Calculated properties

r2SCAN predicts that Hg substituting for Zn in CdZnGeO4 [Imma] (1 in 4) has an a-axis lattice constant of 5.966 Å, a lattice constant b of 6.154 Å, a lattice constant c of 9.069 Å, an average bond length at the dopant site (6 nearest neighbors) of 2.334 Å and a change in cell volume per atom of 2.941 %.
r2SCAN predicts that ZrAg<sub>2</sub>In [P4mm, no. 99] has an a-axis lattice constant of 3.209 Å and a lattice constant c of 7.637 Å.
r2SCAN predicts that CoPTe [P2<sub>1</sub>3, no. 198] has an a-axis lattice constant of 5.829 Å, a calculated density of 7.296 g/cc, an average nearest-neighbor distance of 2.384 Å and a minimum atomic pair distance r<sub>min</sub> of 2.324 Å.
HSE06 predicts that Mg<sub>2</sub>C [Fm-3m, no. 225] has an a-axis lattice constant of 5.414 Å.
rev-vdW-DF2 predicts that an antimony-for-tellurium substitution (Sb_Te) (site 1 of 2) in W2SSeTe2 [#156] (x_Sb = 12.5%) has an a-axis lattice constant of 3.348 Å, a lattice constant c of 13.57 Å, an average bond length at the dopant site (3 nearest neighbors) of 2.793 Å and a change in cell volume per atom of -0.782 %.
r2SCAN predicts that CsCdCl<sub>2</sub>Br [C2/m, no. 12] has an a-axis lattice constant of 15.27 Å, a lattice constant b of 10.55 Å and a lattice constant c of 12.23 Å.
r2SCAN predicts that bismuth on the germanium site in Sr<sub>2</sub>ZrGeO<sub>6</sub> [Fm-3m, no. 225] (1/4 substitution) has an a-axis lattice constant of 8.082 Å and a change in cell volume per atom of 6.047 %.
r2SCAN gives zinc on the cobalt site in CoPd<sub>3</sub>Ni<sub>4</sub> [C2/m, no. 12] (1/4 substitution) an a-axis lattice constant of 5.293 Å, a lattice constant b of 5.287 Å, a lattice constant c of 7.587 Å, an average bond length at the dopant site (12 nearest neighbors) of 2.600 Å and a change in cell volume per atom of 0.389 %.
r2SCAN gives Ca<sub>3</sub>MgPd<sub>8</sub> [P1, no. 1] an a-axis lattice constant of 5.375 Å, a lattice constant b of 5.375 Å and a lattice constant c of 9.322 Å.
r2SCAN predicts that lithium on the lead site (site 2 of 4) in ordered PbSe<sub>0.625</sub>Te<sub>0.375</sub> [R-3m, no. 166] (12.5% Li doping) has an a-axis lattice constant of 4.384 Å, an average bond length at the dopant site (6 nearest neighbors) of 3.002 Å and a change in cell volume per atom of -3.989 %.
r2SCAN gives Ba8Mg [I4/mmm] an a-axis lattice constant of 14.55 Å, a lattice constant c of 5.007 Å, a calculated density of 3.520 g/cc, an average nearest-neighbor distance of 4.073 Å and a minimum atomic pair distance r<sub>min</sub> of 3.963 Å.
r2SCAN predicts that a nanosheet of Hf<sub>2</sub>TiSe<sub>6</sub> has an a-axis lattice constant of 6.429 Å and a z<sub>max</sub> − z<sub>min</sub> of the atomic positions of 3.075 Å.
r2SCAN gives Ge substituting for V in B2 VRu [Pm-3m] (12.5% Ge) an a-axis lattice constant of 2.986 Å, an average bond length at the dopant site (8 nearest neighbors) of 2.564 Å and a change in cell volume per atom of -0.055 %.
r2SCAN gives cesium on the barium site in BaMgAg<sub>2</sub>In [I-4m2, no. 119] (1/5 substitution) an a-axis lattice constant of 4.611 Å, a lattice constant c of 12.69 Å, an average bond length at the dopant site (16 nearest neighbors) of 3.774 Å and a change in cell volume per atom of 1.453 %.
r2SCAN gives bismuth on the strontium site in antiferrodistortive SrTiO<sub>3</sub> (25% Bi doping) an a-axis lattice constant of 5.539 Å, a lattice constant c of 7.898 Å and a change in cell volume per atom of 1.662 %.
r2SCAN predicts that tin on the aluminum site (next to 5 Al, 4 Ni, 4 Ru and 1 Ti) in TiRu<sub>2</sub>NiAl<sub>2</sub> [P4mm, no. 99] (1/8 substitution) has an a-axis lattice constant of 3.048 Å, a lattice constant c of 8.758 Å, an average bond length at the dopant site (14 nearest neighbors) of 2.800 Å and a change in cell volume per atom of 1.979 %.
r2SCAN predicts that MgScRh<sub>4</sub> [F-43m, no. 216] has an a-axis lattice constant of 7.273 Å.
r2SCAN predicts that Ag3Cu4 [R-3m] has an a-axis lattice constant of 2.740 Å, a lattice constant c of 45.67 Å, a calculated density of 9.694 g/cc, an average nearest-neighbor distance of 2.594 Å and a minimum atomic pair distance r<sub>min</sub> of 2.495 Å.
PBEsol gives a slab model of the (0001) surface of Ru<sub>4</sub>Co (≈11-Å-thick layer, film plane {111} in the underlying cubic frame) an a-axis lattice constant of 2.640 Å, an average nearest-neighbor distance of 2.572 Å and a z<sub>max</sub> − z<sub>min</sub> of the atomic positions of 8.299 Å.
PBEsol gives phosphorus on the oxygen site in CaGd<sub>2</sub>O<sub>4</sub> [Fd-3m, no. 227] (1/16 substitution) an a-axis lattice constant of 9.762 Å, an average bond length at the dopant site (4 nearest neighbors) of 2.744 Å and a change in cell volume per atom of 3.018 %.
HSE06 gives titanium on the lanthanum site in LaCN<sub>2</sub>F [Cmcm, no. 63] (1/6 substitution) an a-axis lattice constant of 3.698 Å, a lattice constant b of 9.041 Å, a lattice constant c of 7.677 Å, an average bond length at the dopant site (9 nearest neighbors) of 2.402 Å and a change in cell volume per atom of -3.201 %.
r2SCAN predicts that PdSi<sub>3</sub>P<sub>4</sub> [I-42m, no. 121] has an a-axis lattice constant of 5.256 Å and a lattice constant c of 10.54 Å.
HSE06 gives CdZn<sub>2</sub>Se<sub>3</sub> [Cc, no. 9] an a-axis lattice constant of 7.153 Å, a lattice constant b of 12.42 Å, a lattice constant c of 7.137 Å, a calculated density of 5.325 g/cc, an average nearest-neighbor distance of 2.496 Å and a lattice parameter β (conventional cell) of 109.2 degrees.
r2SCAN predicts that ZrIr<sub>2</sub>Zn [Fm-3m, no. 225] has an a-axis lattice constant of 6.303 Å.